{"compound": "the gas-phase dissociation BCl3(py)⁻ → BCl2(py)⁻ + Cl", "system": "py: pyridine", "method": "ωB97M-V//ωB97X-D3(BJ)", "remark": "not checked against measurements", "dissociation energy (T = 0 K) [eV]": 4.27}
{"compound": "gas-phase dissociation AlMe(iBu)⁻ → AlMe + iBu⁻", "method": "ωB97M-V//ωB97X-D3(BJ)", "remark": "not checked against measurements", "dissociation energy (T = 0 K) [eV]": 2.55}
{"compound": "gas-phase dissociation WO2(NMe2)2⁻ → WO2(NMe2)⁻ + NMe2", "method": "ωB97M-V//ωB97X-D3(BJ)", "remark": "not checked against measurements", "dissociation energy (T = 0 K) [eV]": 2.61}
{"compound": "dissociation of gaseous SiHCl⁺ into SiCl and H⁺", "method": "ωB97M-V//ωB97X-D3(BJ)", "remark": "not checked against measurements", "dissociation energy (T = 0 K) [eV]": 7.46}
{"compound": "the gas-phase dissociation HfCpCl2⁻ → HfCpCl + Cl⁻", "method": "ωB97M-V//ωB97X-D3(BJ)", "remark": "not checked against measurements; a ground state's spin is unsure; spin-contaminated", "dissociation energy (T = 0 K) [eV]": 2.31}
{"compound": "gas-phase dissociation TaCl5(AsH3)⁺ (in loosely held pieces) → TaCl5 + AsH3⁺", "method": "ωB97M-V//ωB97X-D3(BJ)", "remark": "not checked against measurements; DFT may falsely share the charge between the ion's pieces", "dissociation energy (T = 0 K) [eV]": 0.92}
{"compound": "reaction PO(OH)⁺(g) → P(OH)⁺(g) + O(g)", "method": "ωB97M-V//ωB97X-D3(BJ)", "remark": "not checked against measurements", "dissociation energy (T = 0 K) [eV]": 4.53}
{"compound": "gas-phase dissociation HfCl2(OMe)⁻ → HfCl2⁻ + OCH3", "method": "ωB97M-V//ωB97X-D3(BJ)", "remark": "not checked against measurements", "dissociation energy (T = 0 K) [eV]": 4.77}
{"compound": "gas-phase dissociation GeMe2I2⁻ → GeMe2I⁻ + I", "method": "ωB97M-V//ωB97X-D3(BJ)", "remark": "not checked against measurements", "dissociation energy (T = 0 K) [eV]": 1.84}
{"compound": "gas-phase dissociation CF3CH2OH⁻ (in loosely held pieces) → CF3CHOH⁻ (rearranged) + H", "system": "parent molecule: 2,2,2-trifluoroethanol", "method": "ωB97M-V//ωB97X-D3(BJ)", "remark": "not checked against measurements; the ion is at best metastable", "dissociation energy (T = 0 K) [eV]": 1.39}
{"compound": "gas-phase dissociation TaCl3(OMe)⁻ → TaCl3 + OCH3⁻", "method": "ωB97M-V//ωB97X-D3(BJ)", "remark": "not checked against measurements; spin-contaminated; a ground state's spin is unsure", "dissociation energy (T = 0 K) [eV]": 4.57}
{"compound": "the gas-phase dissociation GaMe2(acac)⁺ → GaMe(acac) + CH3⁺", "system": "acac: acetylacetonato", "method": "ωB97M-V//ωB97X-D3(BJ)", "remark": "not checked against measurements", "dissociation energy (T = 0 K) [eV]": 4.93}